When a shorted capacitor of tetragonal (P42/nmc) Hf0.5Zr0.5O2 (100) between O-ended RuO2(100) electrodes (8 cation planes thick, ordered alloy, clamped to the polar phase's lattice, pseudocubic indices, fourfold axis in the plane along the polar phase's long axis, rutile RuO2 strained to fit the film, abrupt single-domain model, at the narrower of its two interfaces) is calculated with r²SCAN+rVV10 (remark: not checked against measurements; an electrode reconstructed; the film reconstructed here), the number of contacts per unit area between film O and electrode Ru atoms is 8.8 per nm², the minimum O(film)–Ru(electrode) interatomic distance d_min is 1.94 Å, the average O–Ru contact length (O in the film, Ru in the electrode) is 2.00 Å, the number of contacts per unit area between film Zr and electrode O atoms is 6.3 per nm², the minimum Zr(film)–O(electrode) interatomic distance d_min is 2.01 Å and the average Zr–O contact length (Zr in the film, O in the electrode) is 2.16 Å.
We ran r²SCAN+rVV10 on a shorted capacitor of polar (Pca21) Hf0.5Zr0.5O2 (111) between Ru(0001) electrodes (6 cation planes thick, ordered alloy, hcp Ru strained to fit the film, abrupt single-domain model, polarization counted from cubic fluorite, with V in place of all the outermost cations and 1/2 O added for each outermost cation at its top interface, polarized away from the top interface, at the interface that the polarization points toward) (remark: not checked against measurements) and found that its number of contacts per unit area between film O and electrode Ru atoms is 6.6 per nm², its minimum O(film)–Ru(electrode) interatomic distance d_min is 2.04 Å, its average O–Ru contact length (O in the film, Ru in the electrode) is 2.09 Å, its number of contacts per unit area between film Zr and electrode Ru atoms is 17.7 per nm², its minimum Zr(film)–Ru(electrode) interatomic distance d_min is 2.97 Å and its average Zr–Ru contact length (Zr in the film, Ru in the electrode) is 3.41 Å.
We ran r²SCAN+rVV10 on (111)-oriented polar orthorhombic HfO₂ (space group Pca2_1) between short-circuited (0001)-oriented ruthenium electrodes (6 cation planes thick, hcp Ru strained to fit the film, abrupt single-domain model, polarization counted from cubic fluorite, with 1/2 H added for each outermost cation at its top interface, polarized away from the top interface, at the interface that the polarization points toward) (remark: not checked against measurements) and found that its number of contacts per unit area between film O and electrode Ru atoms is 6.7 per nm², its minimum O(film)–Ru(electrode) interatomic distance d_min is 2.05 Å, its average O–Ru contact length (O in the film, Ru in the electrode) is 2.10 Å, its number of contacts per unit area between film Hf and electrode Ru atoms is 31.2 per nm², its minimum Hf(film)–Ru(electrode) interatomic distance d_min is 2.96 Å and its average Hf–Ru contact length (Hf in the film, Ru in the electrode) is 3.35 Å.